We ran DFT (r2SCAN) on the (Bi_Ge + Ge_Bi) defect complex in Bi2GeO5 (Cmc21, orthorhombic) (charge: 0) and found that its site-exchange energy for two neighboring atoms is 1.84 eV.
We ran r2SCAN+rVV10 on the (Sc_Si + Si_Sc) defect complex in ScSiSe3 (R-3, rhombohedral) (charge: 0) (remark: ends as another defect, in which an exchanged atom lies far from the site that it was given) and found that its site-exchange energy for two neighboring atoms is 2.50 eV.